First-principles data

DFT-HSE06 predicts that an O vacancy near the SiO2/4H-SiC interface on the polar basal-plane faces (5.3 Å into amorphous SiO2 from interface 2 (C face, (000-1), of 4H-SiC), site bonded to 2 Si) (remark: one site in one model; one charge is only metastable; this method missed its lab check) has a position of the +1/0 charge transition level relative to the valence-band maximum of 4H-SiC of -0.17 eV, a +1/0 transition level below the CBM of 4H-SiC of 3.31 eV, a (+1/0) charge transition level above the VBM of amorphous SiO2 of 1.98 eV and an E_C − E_t (+1/0, a-SiO2) of 5.49 eV.